Calculated properties

- ZnO (space group P63mc) with 1.39% S occupancy of the O sites (5.9×10²⁰ S atoms per cm³), periodically doped with neutral impurities, r2SCAN cell parameters from before doping, excluding SOC: LAK on r2SCAN geometries (remark: not checked against measurements) number of free carriers per dopant in the host's bands 0.00
- Al1 Co1 in Pm-3m, uniaxial strain ε_zz, z ⊥ (100), ε_xx = ε_yy = ε_xy = 0: PBEsol true tensile stress (at 18% tensile strain) 27.3 GPa, true tensile stress (at 21% tensile strain) 29.1 GPa, true tensile stress (at 24% tensile strain) 30.7 GPa, true tensile stress (at 27% tensile strain) 32.3 GPa
- α-Ga2O3, zinc interstitial, +2 charge state, 1 × 10²⁰ defects per cm³, excluding scattering by free carriers, isotropic average: PBEsol (partly with r2SCAN force constants) + T-matrix and Boltzmann transport (remark: the same calculation in r2SCAN missed its lab check on dopants that give free carriers; the defect's scattering is probably a little low) lattice thermal conductivity at 200 K 18.5 W/(m K), lattice thermal conductivity at 400 K 9.24 W/(m K), lattice thermal conductivity at 600 K 6.36 W/(m K)
- Al1 Rh1 in Pm-3m, vacancy-mediated magnesium diffusion, Rh-site substitutional–vacancy pair, vacancy also on the Rh site: RPBE on r2SCAN geometries (remark: not checked against measurements) solute-vacancy binding energy (positive if they attract) 0.19 eV
- amorphous In-Ga-Zn oxide (In:Ga:Zn = 2:1:2), O atom (neighbours Ga at 1.81 Å (which has 4 O), Zn at 2.00 Å (4 O), In at 2.11 Å (5 O)), defect-free, quenched sample 6: HSE06 ΔSCF on r2SCAN geometries (remark: not checked against measurements; a learned potential made the glass) core-level O 1s binding-energy shift (relative to its element's mean in the defect-free film) -0.20 eV
- ferroelectric LiTaO3 in R3c, Pd on Ta's site: HSE06 (remark: less sure for a partly filled d or f shell; a charge may not be stable; the host's gap is unsure) transition level above valence band (-1/-2) 3.09 eV, transition level below conduction band (-1/-2) 2.34 eV, transition level above valence band (-2/-3) 3.30 eV, transition level below conduction band (-2/-3) 2.13 eV, transition level above valence band (-3/-4) 4.82 eV, transition level below conduction band (-3/-4) 0.61 eV
- CH2OH adsorbed on the (10-15) surface of ruthenium precovered with 0.6 p-cymene per nm², 1.69 nm² cell, cymene: p-cymene: r2SCAN+rVV10//rev-vdW-DF2 (remark: the same calculation in rev-vdW-DF2 missed its lab check on clean surfaces; the search may have missed a lower arrangement of the layer) formation energy (against CH4(g), H2O(g) and H2(g)) 0.32 eV
- (0001)-oriented wurtzite Al0.86B0.14N between shorted (111)-oriented rhodium electrodes, 8-cation-layer monodomain film, zigzag-chain ordering of the minority cation, abrupt interfaces, face-centered cubic rhodium strained to match: TASK on r2SCAN+rVV10 geometries (remark: the same calculation in r2SCAN+rVV10 missed its lab check; includes any change in the interface's bonding) change in the electron barrier on polarization switching (pointing away from the electrode minus toward it) 0.99 eV
- Ge, substitutional bismuth dopant next to a substitutional sulfur dopant, spin-polarized, total moment 1 μB at charge state 0 and 0 μB at charge state -1: HSE06 (remark: it has rearranged away from the named sites; one charge is never the lowest (negative U); such energies were too low in their lab check) vertical photoionization energy (electron release from charge -1) 0.44 eV, vertical emission energy if radiative (hole capture at charge -1) 0.35 eV
- B2 Nb1 in P6/mmm, rhodium interstitial migration: r2SCAN (remark: not checked against measurements; the ideal crystal is unstable in this method) migration barrier (within the (001) plane) 3.52 eV, upper bound on the migration barrier (in all three dimensions) 3.76 eV, solution energy at the highest saddle (against bulk Rh) 9.39 eV, energy of the true interstitial above the lowest form, where it takes a host atom's site 3.44 eV, migration barrier as a true interstitial, never resting on a host atom's site 0.14 eV
- Zn2SiO4 glass, reaction Zn-O + H2 → Zn-H + H-O of one molecule with one Zn-O bond, single 3.36 Å bond chosen for low E_TS, 3 O around the attacked Zn, 1 Si and 2 Zn around the leaving O, whose other bonds make 65°, 113° and 139° with this one: rev-vdW-DF2 on r2SCAN+rVV10 geometries (remark: barely checked against measurements; a learned potential made the glass; other bonds change too; probably about 0.2 eV too low, to judge by coupled cluster on molecules; the search is unsure in glasses with a metal; reducing the cations instead may be far more favourable; the attacked bond doesn't fully break; a higher saddle may lie on the way) activation barrier (from the molecule's lowest state beside the bond) 0.27 eV
- gaseous SnF(NH2)3, name: triamidofluorotin: G0W0@ωB97X-D3(BJ)//ωB97X-D3(BJ) (remark: not checked against measurements) binding energy of occupied level 8 (counted from the highest, with levels of like energy grouped) 34.8 eV